First-principles data

gallium monoarsenide (space group F-43m), O_i at the Ga core of the vacancy-type Frank partial, Burgers vector 1/3⟨111⟩, line along ⟨110⟩, fault plane (111), lowest core structure found, one defect per 16.0 Å of line | HSE06 on r2SCAN geometries (remark: not checked against measurements) | most stable charge state at the dislocation core with the Fermi level at mid-gap: 0.00 e | ground-state charge of the defect in bulk material away from the dislocation, EF at the middle of the band gap: 0.00 e | Fermi level above the bulk VBM at which the defect at the core changes between charge states 0 and -2: 0.93 eV | 0/-2 charge-state transition energy in the bulk crystal, away from the dislocation, referenced to the bulk valence band edge: 1.26 eV
aminated monoclinic HfO2(001) with 3.8 bridging NH2 and 3.8 bridging OH per nm², one impact of a neutral 25 eV Ar atom, incident along the normal, aimed at a point 0.1 Å from the highest Hf atom, on a line that passes 1.90 Å from H 1.2 Å above the top and 1.82 Å from N 0.4 Å above the top, slab at 0 K, at the moment of the greatest force on the projectile | RPBE on r2SCAN geometries (remark: not checked against measurements; one trajectory, not a mean) | potential energy change ΔE_pot from the resting slab and far-off projectile: 19.91 eV